First-principles data

compound	space group	case	method	remark	result
Y₈SiTe₃Se₃	R3̄m	-	OFR2	-	N(E) within ~0.4 eV of EF 0.464 states/eV per atom
YFeF₆(100) surface	C2/m	5.2 Å thick	HISS	-	electron affinity χ 5.58 eV
Rb₄Hg₂O	C2/m	-	r²SCAN	-	minimum interatomic distance 2.696 Å
Cs₂PdI₂Br₄	I4/mmm	-	PBEsol+DMFT	-	maximum dynamically screened moment of a d shell in the paramagnetic state 0.000 μB; highest instantaneous on-site magnetic moment of the d electrons 0.863 μB
Ta3B4	Immm	-	LDA	-	N(E) within ~0.4 eV of EF 0.264 states/eV per atom
TiMn₂Al	Fm3̄m	-	r2SCAN-L	doubtful	N(E) within ~0.4 eV of EF 0.597 states/eV per atom; electron spin polarization in an energy window around EF -77.72 %; maximum spin magnetic moment on a single atom 1.912 μB
Fe2NiAs	I4/mmm	-	r²SCAN	-	N(E) within ~0.2 eV of EF 0.362 states/eV per atom; average electron speed at the Fermi level 4.872 10⁵ m/s; electron spin polarization in an energy window around EF -8.34 %; maximum spin magnetic moment on a single atom 2.890 μB
PtCu₆Zn	P4/mmm	neutral point defect v_Cu (site 2 of 2), periodic cell with 32 atoms	r2SCAN+D3(BJ)-ATM+SOC	-	N(E) within ~0.4 eV of EF 0.289 states/eV per atom
MgZn₂S₂Te	Imm2	-	HSE	-	theoretical Eg (direct) 2.247 eV
IrGa2O6	Pnnm	-	r2SCAN+D3(BJ)	-	volume per atom 10.6 Å^3/atom
RbO₄Br	Pnma	-	GGA-PBEsol	-	compression modulus 14 GPa
Ag2CdSiSe3Te	Cm	Cu substituting for Cd, 1 in 4	HSE	-	theoretical largest gap near EF 1.155 eV; theoretical E_LUMO − E_HOMO 0.000 eV
Mg₄Hf₃ZrRh₄Ga₄	P4̄3m	-	rSCAN	-	refractive index at a wavelength of 193 nm 1.303; imaginary part of the refractive index at 193 nm 2.276
Rh₂Au₃Zn₄	P3̄m1	-	r²SCAN	-	N(E) within ~0.2 eV of EF 0.246 states/eV per atom
Sr4Nb3SbO14	Cm	-	SevenNet-l3i5 (machine-learned potential)	-	volume per atom 14.5 Å^3/atom
Hg₂Zn₃S₅(100) surface	Imm2	5.9 Å thick	r²SCAN	-	specific surface energy 0.42 J/m^2